| compound | symmetry | method | remark | result | experiment |
|---|---|---|---|---|---|
| PuMg2H7 | P41212 | HSE06 | - | calculated energy gap 2.25 eV | - |
| C₁₂H₁₈O₄ | Cc | r2SCAN+rVV10 | - | cell volume per atom 8.1 Å³/atom | - |
| Al1 Ca1 Cu1 Sr1 | R3m | r2SCAN+rVV10 | - | bulk modulus K 24 GPa | - |
| Al1 Ca6 Sb2 | P-62m | r2SCAN+rVV10 | - | product of resistivity and electron mean free path along the least favourable axis 123 ×10⁻¹⁶ Ω m²; spin polarization P of the electric current 93 % | - |
| Ir1 Ru1 Ti2 | Fm-3m | r²SCAN | - | calculated energy gap 0.00 eV | - |
| Pd1 Rh7 | Fm-3m | r²SCAN | - | Rh 4d orbital occupancy per atom 8.1; occupied Rh 4d band centre relative to EF -2.99 eV; Pd 4d orbital occupancy per atom 9.1; occupied Pd 4d band centre relative to EF -3.76 eV | - |
| Bi5 O12 Rh2 | C2/m | r²SCAN | - | bulk modulus K 138 GPa | - |
| TiV3Mo4 | P4/mmm | r²SCAN | - | imaginary dielectric function ε2 (interband only) at 0.5 eV 62; imaginary dielectric function ε2 (interband only) at 0.75 eV 41; imaginary dielectric function ε2 (interband only) at 1 eV 26; imaginary dielectric function ε2 (interband only) at 1.25 eV 25; imaginary dielectric function ε2 (interband only) at 1.5 eV 27; imaginary dielectric function ε2 (interband only) at 2 eV 28 | - |
| ErCu4Au | F-43m | r²SCAN | 4f levels left out | calculated band gap in the presence of spin-orbit coupling 0.00 eV | - |
| K2 O6 Pb1 Te1 | R3 | r²SCAN | - | effective hole mass parallel to the ab plane 16 mₑ; m*h,∥c 38 mₑ | - |
| As2 In1 Sc6 Te3 | C2/m | r²SCAN | - | Sc 3d orbital occupancy per atom 1.8; occupied Sc 3d band centre relative to EF -2.58 eV; In 5s orbital occupancy per atom 1.3; occupied In 5s band centre relative to EF -5.66 eV; In 5p orbital occupancy per atom 2.7; occupied In 5p band centre relative to EF -1.51 eV | - |
| La2 Mg1 Si2 | P4/mbm | r²SCAN | - | shear modulus of elasticity 45.4 GPa; Young's modulus 111 GPa; Poisson coefficient 0.22; density 4.66 g/cm3; K 64.4 GPa; universal anisotropy index A^U 1.0 | - |
| P1 Rh1 Se1 | P2₁3 | r²SCAN | - | cell volume per atom 16.5 Å³/atom | - |
| KC2O2N5 | P-1 | r²SCAN | - | Pugh's ductility index (B/G) 2.16; speed of sound (longitudinal) 3.66 km/s; shear-wave speed cs 1.96 km/s; average sound speed v_avg 2.19 km/s; ΘD 277 K; minimum lattice thermal conductivity 0.76 W/m·K | - |
| Bi1 La8 Si5 | I-4 | r²SCAN | - | imaginary dielectric function ε2 (interband only) at 3 eV 14; imaginary dielectric function ε2 (interband only) at 5 eV 8.0 | - |
| Li2 Mg1 S4 Sn1 | I-4 | r²SCAN | - | cell volume per atom 22.3 Å³/atom | - |
| C11H11N3O3 | P21 | r2SCAN + spin-orbit coupling | - | VB spin splitting 0.00 meV; SOC-induced conduction-band spin splitting 0.00 meV | - |
| Ga2 Ir1 Pd1 Sr1 | P4/nmm | r²SCAN | - | Ir 5d orbital occupancy per atom 8.2; occupied Ir 5d band centre relative to EF -2.38 eV; Pd 4d orbital occupancy per atom 9.3; occupied Pd 4d band centre relative to EF -3.46 eV; Ga 4s orbital occupancy per atom 1.3; occupied Ga 4s band centre relative to EF -6.62 eV | - |
| Ca2 Sb1 Zn1 | Amm2 | r2SCAN+rVV10 | - | imaginary dielectric function ε2 (interband only) at 3 eV 10; imaginary dielectric function ε2 (interband only) at 5 eV 6.8 | - |
| In4Se3S | Pmn21 | r2SCAN+rVV10 | - | shortest In–S distance 2.47 Å; shortest In–Se distance 2.58 Å | - |
| ZnIn2Ga | R3m | r²SCAN | - | unscreened Drude plasma energy 8.63 eV; minimum unscreened plasma energy over polarizations 8.06 eV; lowest plasmon excitation energy 11.52 eV; plasmonic quality factor −ε1/ε2 at 633 nm 1.1; solar absorptance αs (opaque) 17 %; daylight transmission at 10 nm thickness 11 % | - |
| Ge3 La10 Te3 | P-62m | r²SCAN | - | ΔHf -1.07 eV atom⁻¹ | - |
| NiPdGaAl | P4mm | r²SCAN | - | mean Bader effective charge QB of Ni -1.07 e; mean Bader effective charge QB of Pd -1.16 e; mean Bader effective charge QB of Ga 0.37 e; mean Bader effective charge QB of Al 1.86 e | - |
| Al4 Na2 O16 Si4 Sr1 | Iba2 | r²SCAN | - | density 2.91 g/cm3 | density = 2.95 g/cm³ (stronalsite, minor Ba present, specific gravity) |